{"formula": "tetragonal CoCl2", "sg": "I-42d", "xc": "DFT-PBE", "lattice constant a [Å]": 5.794, "lattice constant c [Å]": 9.937}
{"formula": "orthorhombic GeSiC", "sg": "Imm2", "xc": "DFT-PBEsol", "lattice constant a [Å]": 3.373, "lattice constant b [Å]": 3.427, "lattice constant c [Å]": 14.76, "density [g/cm³]": 4.387, "mean distance to the nearest neighbour [Å]": 2.044, "shortest distance between two atoms [Å]": 1.966}
{"formula": "calcite-type FeBO3", "case": "silicon atom occupying a boron lattice site, 25% Si-doped", "xc": "DFT-r2SCAN", "remark": "not the ground state", "lattice constant a [Å]": 4.739, "lattice constant c [Å]": 14.53, "mean distance from the doped site to its 3 nearest neighbours [Å]": 1.569, "change in volume per atom [%]": 4.444}
{"formula": "trigonal SnSi5C6", "sg": "P31m", "case": "nitrogen atom occupying a carbon lattice site (site 2 of 3), site fraction 1/18", "xc": "DFT-r2SCAN", "lattice constant a [Å]": 5.466, "lattice constant c [Å]": 5.153, "mean distance from the doped site to its 4 nearest neighbours [Å]": 1.951, "change in volume per atom [%]": -0.215}